Computed values

NbW2Mo3Co7 (R3m), neutral Co vacancy (next to 5 Co, 4 Mo and 3 W), 52-atom cell, from the pure elements | r2SCAN | ΔE_f: 2.0 eV
Nb4MoS10 (R3m), neutral Nb vacancy (site 3 of 4), 45-atom cell, from the pure elements | r²SCAN-L (remark: doubtful: it includes the strain energy of another functional's geometry) | ΔE_f: 5.3 eV
Ti2CrIr (P4/mmm), neutral Ir-on-Ti antisite defect, 32-atom cell, from the pure elements | PBEsol | ΔE_f: 1.0 eV
SrAgSi (I-4m2), neutral N interstitial defect, 30-atom cell, from the pure elements | PET-OMAD-S (machine-learned potential) | ΔE_f: -1.1 eV
Ni2Cu7 (P-62m), neutral Cu-on-Ni antisite defect, 27-atom cell, Ni-rich | MS-PBEl (remark: doubtful: it includes the strain energy of another functional's geometry) | ΔE_f: -0.3 eV
Zr10CrSb4As (C2), neutral Zr vacancy (6-fold site), 32-atom cell, from the pure elements | r2SCAN | ΔE_f: 1.0 eV
Ti2AgAl3 (P3m1), neutral Ti-on-Ag antisite defect, 24-atom cell, from the pure elements | vdW-DF (remark: doubtful: it includes the strain energy of another functional's geometry) | ΔE_f: -0.2 eV
MgZr2Mo (P4/mmm), neutral Mo-on-Mg antisite defect, 32-atom cell, from the pure elements | GAM (remark: doubtful: it includes the strain energy of another functional's geometry) | ΔE_f: 0.8 eV
Sr2TiAlO6 (Fm-3m), neutral Ti vacancy, 40-atom cell, from the pure elements | HSE06 (remark: doubtful: it includes the strain energy of another functional's geometry) | ΔE_f: 20.1 eV
Sc4In3N7 (Immm), neutral Sc vacancy (site 2 of 2), 28-atom cell, from the pure elements | r²SCAN+rVV10 | ΔE_f: 9.8 eV
InGa2P2Sb (Cm), neutral In-on-Ga antisite defect (next to 2 P and 2 Sb), 36-atom cell, from the pure elements | PET-OMAD-S (machine-learned potential) | ΔE_f: 0.5 eV
Hf2TaAlC3 (R3m), neutral Al vacancy, 28-atom cell, from the pure elements | PBEsol | ΔE_f: 4.0 eV
ScZrPSe (R3m), neutral Se vacancy, 52-atom cell, from the pure elements | PBEsol | ΔE_f: 4.0 eV
NbMoSe4 (R3m), neutral Nb interstitial, 24-atom cell, from the pure elements | PET-OMat-S (machine-learned potential) (remark: doubtful: it includes the strain energy of another functional's geometry) | ΔE_f: 0.7 eV
GaAlNSb (Cc), neutral N vacancy, 40-atom cell, from the pure elements | HSE06 (remark: doubtful: it includes the strain energy of another functional's geometry) | ΔE_f: 2.0 eV
BaCoO2 (P3_121), neutral H interstitial defect, 36-atom cell, from the pure elements | vdW-DF2 (remark: doubtful: it includes the strain energy of another functional's geometry) | ΔE_f: -0.3 eV